{"compound": "SrH₂PbO₂Br₂", "space_group": "Cm", "system": "(010) facet, 4.0 Å thick film", "method": "TM", "CBM depth below vacuum [eV]": 2.29}
{"compound": "CdMg₅S₆", "system": "slab model of the (010) surface, around 11 Å thick, {110} surface in the parent cubic setting", "method": "GGA-PBEsol", "valence band maximum below the vacuum level [eV]": 4.97}
{"compound": "silver metaborate", "space_group": "I4̄2d", "system": "S substituting for O, on 1 of 16 sublattice sites", "method": "r²SCAN", "mean dopant-site bond length (CN = 2) [Å]": 2.236, "change in average atomic volume [%]": 6.950}
{"compound": "Hf3TiC2N2", "space_group": "P4/mmm", "system": "neutral Ti vacancy, 32-atom cell", "method": "r²SCAN", "electronic density of states near the Fermi level (within about 0.4 eV) [states/eV per atom]": 0.208}
{"compound": "BiTeSe₄", "space_group": "P1̄", "system": "Pb substituting for Bi, on 1 of 6 sublattice sites", "method": "DFT-LDA", "electronic density of states near the Fermi level (within about 0.4 eV) [states/eV per atom]": 0.543}
{"compound": "Ga₂Ni₂Sr", "space_group": "I4/mmm", "system": "(100) facet, 12.4 Å thick film", "method": "N12", "work function φ [eV]": 3.31}
{"compound": "GaAl2N3", "system": "(010) film, about 14 Å thick ({110} on the underlying cubic axes), with B for the outermost Al", "method": "r²SCAN", "calculated Eg^dir [eV]": 2.396}
{"compound": "AlB₂PAs₂", "space_group": "Imm2", "method": "GGA-PBEsol", "reciprocal of the direction-averaged inverse hole effective mass [m_0]": 0.261, "isotropic shear modulus μ (Hill approximation) [GPa]": 82.57, "polycrystalline Young's modulus (Hill) [GPa]": 200.2, "νH": 0.212, "HV (empirical estimate) [GPa]": 12.47}
{"compound": "Au₂Ni", "system": "slab model of the (001) surface, approx. thickness 13 Å, Pd instead of the outermost Au", "method": "GGA-PBEsol", "work function φ [eV]": 4.83}
{"compound": "Rb2TeBr4I2", "space_group": "I4/m", "system": "neutral I vacancy, 36-atom cell", "method": "r²SCAN", "mean outward displacement of first-shell atoms from the defect site [Å]": -0.215, "greatest distance moved by any host atom [Å]": 0.215}
{"compound": "TaCsAsPO₈", "space_group": "Cm", "method": "GGA-PBEsol", "mean clamped-ion dielectric constant": 3.110, "orientationally averaged refractive index in the long-wavelength limit": 1.764}
{"compound": "Co2PtNi2Al5", "space_group": "P4/mmm", "system": "(110) surface, 8.0 Å film", "method": "r²SCAN", "average nearest-neighbor distance [Å]": 2.431, "distance between the top and bottom atomic planes of the slab [Å]": 6.486, "minimum distance between any two atoms [Å]": 2.348}
{"compound": "Al₃Ga₂In₂As₇", "space_group": "Cm", "system": "P substituting for As (site 3 of 4), on 1 of 14 sublattice sites", "method": "HSE", "remark": "doubtful: it includes the strain energy of another functional's geometry", "energy of substitution [eV]": -0.06}
{"compound": "AlGa₂B₅N₈", "space_group": "R3m", "method": "r²SCAN", "lattice constant a [Å]": 2.793, "lattice constant c [Å]": 55.24}
{"compound": "Pb₃Ca₅", "space_group": "P6₃/mcm", "system": "In substituting for Pb, on 1 of 12 sublattice sites", "method": "GGA-PBEsol", "remark": "doubtful", "energy of substitution [eV]": 0.43}
{"compound": "B₃N₂P", "space_group": "I4̄m2", "method": "GGA-PBEsol", "isotropic shear modulus μ (Hill approximation) [GPa]": 252.4, "polycrystalline Young's modulus (Hill) [GPa]": 579.5, "elastic constant C11 [GPa]": 612.1, "elastic constant C12 [GPa]": 52.30, "elastic constant C13 [GPa]": 143.4}
{"compound": "Ni₂Zr₂Sb", "system": "slab model of the (100) surface, ~10 Å thick, indexed on the ordered crystal's axes, outermost Ni replaced by Au", "method": "GGA-PBEsol", "electronic density of states near the Fermi level (within about 0.2 eV) [states/eV per atom]": 0.630}
{"compound": "PdAu2Sn2", "space_group": "C2/c", "system": "(001) surface, 9.8 Å film", "method": "HSE", "remark": "doubtful: it includes the strain energy of another functional's geometry", "surface formation energy [J/m²]": 0.79}
{"compound": "ZnNi₃Sc₂", "space_group": "P6₃/mmc", "system": "Ti substituting for Sc, on 1 of 12 sublattice sites", "method": "GGA-PBEsol", "energy of substitution [eV]": 0.60}
{"compound": "V₂LaSi₂C", "space_group": "P4/mmm", "system": "Ge substituting for Si, on 1 of 8 sublattice sites", "method": "GGA-PBEsol", "energy of substitution [eV]": 0.09}
{"compound": "TaSrNO₂", "space_group": "Ima2", "method": "GGA-PBEsol", "lowest photon energy hν with α ≥ 10 μm⁻¹ [eV]": 2.046, "reflectance at 589 nm [%]": 27.38, "index of refraction at 589 nm": 3.091, "extinction coefficient k at 589 nm": 0.538, "index of refraction at 193 nm": 1.859, "extinction coefficient k at 193 nm": 1.163}
{"compound": "NbGa", "space_group": "I41/amd", "system": "(001) surface, 14.8 Å film", "method": "r2SCAN+SOC", "work function φ [eV]": 4.03}
{"compound": "ZrPdNiSn", "space_group": "F-43m", "system": "Hf substituting for Zr, 1 in 8", "method": "SOGGA", "electronic density of states near the Fermi level (within about 0.4 eV) [states/eV per atom]": 0.519}
{"compound": "RuNaF₆", "space_group": "R3̄", "system": "Fe substituting for Ru, on 1 of 4 sublattice sites", "method": "HLE16", "total magnetic moment per cell [μB]": 12.01, "maximum site-projected spin moment [μB]": 2.801}
{"compound": "CrCsSe₂", "space_group": "R3̄m", "method": "MACE-MPA-0 (machine-learned potential)", "bulk modulus B0 [GPa]": 36}
{"compound": "Zn₇V", "space_group": "Fm3̄m", "system": "Mo substituting for vanadium, on 1 of 4 sublattice sites", "method": "DFT-LDA", "remark": "doubtful", "electronic density of states near the Fermi level (within about 0.4 eV) [states/eV per atom]": 0.395}
{"compound": "ordered In₀.₄Ga₀.₆P", "space_group": "I4̄m2", "system": "(100) facet, 5.9 Å thick film", "method": "GGA-PBEsol", "CBM depth below vacuum [eV]": 4.94}
{"compound": "FrAsH", "space_group": "C2/m", "system": "(010) facet, 5.7 Å thick film", "method": "HSEsol", "calculated band gap [eV]": 1.16}
{"compound": "Ni₂PdPtGe₄", "space_group": "Pm", "system": "Zn substituting for Pt, on 1 of 4 sublattice sites", "method": "GGA-PBEsol", "electronic density of states near the Fermi level (within about 0.4 eV) [states/eV per atom]": 0.339}
{"compound": "AlLiK₂H₆", "space_group": "Fm3̄m", "system": "Na substituting for K, on 1 of 8 sublattice sites", "method": "DFT-LDA", "remark": "doubtful: it includes the strain energy of another functional's geometry", "energy of substitution [eV]": 0.52}
{"compound": "Cu3AsSe4", "space_group": "I-42m", "method": "BLYP", "electronic density of states near the Fermi level (within about 0.4 eV) [states/eV per atom]": 0.395}
{"compound": "NbTa₂VC₄", "space_group": "R3̄m", "system": "Cr substituting for Nb, on 1 of 4 sublattice sites", "method": "GGA-PBEsol", "remark": "doubtful", "total magnetic moment per cell [μB]": 1.181}